Computed values

LDA run on CaHfP in P4/nmm, #129 finished: near-Fermi-level density of states (DOS, window half-width ≈ 0.2 eV) = 0.370 states/eV per atom
PBEsol run on Li2SiS3 in Cc, #9 finished: static ε_r = 7.1
PBEsol run on In4AlSb5 in I-4m2, #119, applied [110]–[001] shear of +2.25% (remark: without LO-TO splitting) finished: top zone-centre optical mode = 299 1/cm
PBEsol run on Ga4P2AsSb in P-42m, #111 finished: cell volume per atom = 22.7 Å³ per atom
WC run on K3TeH in Pm-3m, #221 (remark: doubtful: it includes the strain energy of another functional's geometry) finished: enthalpy of formation = -0.70 eV/atom
PBEsol run on V6Pd2CuAu in Amm2, #38, under uniaxial strain of -2% in the [001] direction finished: near-Fermi-level density of states (DOS, window half-width ≈ 0.2 eV) = 0.857 states/eV per atom, elastic strain energy = 1.210 meV/atom, applied uniaxial stress (σ > 0 for tension) = -1.731 GPa
PET-OMat-S (machine-learned potential) run on Sc4HfTiIr6 in C2/m, #12, (100) in-plane biaxial strain of -1% (remark: without LO-TO splitting) finished: top zone-centre optical mode = 287 1/cm
HSE06 run on fluorite-type FeSi2, (001) in-plane biaxial strain of +2.4% finished: lowest Γ-point phonon frequency excluding acoustic modes (imaginary reported as negative) = 260.1 1/cm
PBEsol run on Cu2In in Cmcm, #63, (001) in-plane biaxial strain of +1% finished: lowest Γ-point phonon frequency excluding acoustic modes (imaginary reported as negative) = 76.67 1/cm
HSE06 run on RbMg4P2As in P4/mmm, #123 finished: calculated minimum direct band gap = 2.162 eV
r2SCAN+D3(BJ) run on VOCl2Br in C2/m, #12 (remark: doubtful) finished: harmonic mean of the directional hole effective masses = 1.309 m₀
r2SCAN run on ScW in P4/nmm finished: lowest Γ-point phonon frequency excluding acoustic modes (imaginary reported as negative) = 113.3 1/cm, ab-plane electron-phonon resistivity at room temperature = 16.89 μΩ-cm, phonon-limited electrical resistivity ρ_c at room temperature = 51.04 μΩ-cm, electron-phonon coupling parameter = 0.245, mean free path l_e of conduction electrons at room temperature = 8.033 nm
PET-MAD-S 1.6 (machine-learned potential) run on MgZnO2 in P63mc, #186 finished: cell volume per atom = 11.8 Å³ per atom
WC run on Mg2Cd2SSe3 in P3m1, #156, (11-20) in-plane biaxial strain of +1% finished: elastic strain energy = 1.003 meV/atom, average in-plane stress (σ_xx + σ_yy)/2 (tensile > 0) = 0.704 GPa
HSE06 run on MgZn2Se3 in P-4m2, #115 finished: calculated minimum direct band gap = 2.706 eV
LDA run on RbCdInI6 in P312, #149 finished: calculated VBM–CBM gap = 1.58 eV
PET-OMat-S (machine-learned potential) run on NbPd2 in Immm, #71, at a pressure of 6 GPa finished: lowest Γ-point phonon frequency excluding acoustic modes (imaginary reported as negative) = 134.3 1/cm
r2SCAN run on Cu2In2STe3 in C2, #5 (remark: without LO-TO splitting) finished: top zone-centre optical mode = 276 1/cm
r2SCAN run on GaB4As5 in Cm, #8 finished: enthalpy of formation = -0.07 eV/atom
r2SCAN run on RbKLi2Se2 in P4mm, #99, (110) in-plane biaxial strain of -1.5% finished: out-of-plane strain normal to (110) = 0.645 %
LDA run on Ca2FeO3 in Immm, #71 finished: magnetic moment per atom = 0.38 μ_B/atom
r2SCAN+D4 run on monoclinic Cu2SiS3 (remark: without LO-TO splitting) finished: top zone-centre optical mode = 559 1/cm
LDA run on Ta2NbPt in Fm-3m, #225 finished: cell volume per atom = 16.5 Å³ per atom
PBEsol run on Sn4SeTe3 in R-3m, #166 finished: enthalpy of formation = -0.33 eV/atom